| Formula | Case | Functional | Remark | Quadrupole coupling C_Q of ¹⁷O [MHz] | Field-gradient asymmetry η |
|---|---|---|---|---|---|
| amorphous InGaZnO4 | O atom (neighbours Zn at 1.90 Å (which has 3 O), Zn at 2.00 Å (4 O), In at 2.17 Å (5 O); 2.03 Å from the defect) at an O vacancy (charge +2; the missing O was bonded to 1 In and 3 Zn; nearest metals Zn at 2.2 Å, In at 2.2 Å, Zn at 2.4 Å, Zn at 2.5 Å and Zn at 3.3 Å) | HSE06 on r²SCAN geometries | such values missed their lab check; a learned potential made the glass | 2.48 | 0.77 |